Calculated properties

An ordered monolayer of the carboxylic acid C7HF5O2 (R-COOH → RCOO* + H*, R = pentafluorophenyl, H* on a surface anion) on clean GaN(10-10) surface (3.04 molecules per nm², 1 per cell) was studied in rev-vdW-DF2 (remark: this kind of calculation missed its lab check; such tilts were far too large), where its inclination of the molecular tails to the surface normal equals 39 degrees.
An ordered monolayer of the sulfonic acid C10H5F17O3S (R-SO3H → RSO3* + ½ H2, R = 1H,1H,2H,2H-perfluorodecyl) on bare Ag(111) (2.32 molecules per nm², 1 per cell) was studied in rev-vdW-DF2 (remark: this kind of calculation missed its lab check; such tilts were far too large), where its inclination of the molecular tails to the surface normal equals 56 degrees.
An ordered monolayer of the phosphonic acid C11H26NO3P (R-PO(OH)2 → RPO3H* + H*, R = 11-aminoundecyl, H* on a surface anion) on bare rutile SnO2(110) (2.33 molecules per nm², 1 per cell) was studied in rev-vdW-DF2 (remark: this kind of calculation missed its lab check; sensitive to the slab's thickness; such tilts were far too large; protons moved, so the layer isn't quite the equation's product), where its inclination of the molecular tails to the surface normal equals 65 degrees.
An ordered monolayer of the thiol C18H38S (R-SH → RS* + ½ H2, R = octadecyl) on unmodified niobium (110) (4.34 molecules per nm², 1 per cell) was studied in rev-vdW-DF2 (remark: this kind of calculation missed its lab check; such tilts were far too large), where its inclination of the molecular tails to the surface normal equals 37 degrees.
An ordered monolayer of the phosphonic acid C4H11O3P (R-PO(OH)2 → RPO3* + H2, R = butyl) on unmodified platinum (111) (5 molecules per nm², 1 per cell) was studied in rev-vdW-DF2 (remark: this kind of calculation missed its lab check; such tilts were far too large), where its inclination of the molecular tails to the surface normal equals 38 degrees.
Within rev-vdW-DF2, an ordered monolayer of the aminosilane C16H37NSi (O-H* + R-SiMe2(NMe2) → O-SiMe2R* + HNMe2, R = dodecyl) on hydroxylated wurtzite ZnO(0001), with 5.6 bridging OH per nm² (2.77 molecules per nm², 1 per cell) (remark: this kind of calculation missed its lab check; the polar slab has an unscreened field; such tilts were far too large) is found to have an inclination of the molecular tails to the surface normal of 56 degrees.
Within rev-vdW-DF2, an ordered monolayer of the carboxylic acid C12H25NO2 (R-COOH → RCOO* + H*, R = 11-aminoundecyl, H* on a surface anion) on bare α-Al<sub>2</sub>O<sub>3</sub>(0001) slab (2.56 molecules per nm², 1 per cell) (remark: this kind of calculation missed its lab check; such tilts were far too large) is found to have an inclination of the molecular tails to the surface normal of 61 degrees.
An ordered monolayer of the thiol C11H25NS (R-SH → RS* + ½ H2, R = 11-aminoundecyl) on unmodified tantalum (110) (4.35 molecules per nm², 1 per cell) was studied in rev-vdW-DF2 (remark: this kind of calculation missed its lab check; such tilts were far too large), where its inclination of the molecular tails to the surface normal equals 37 degrees.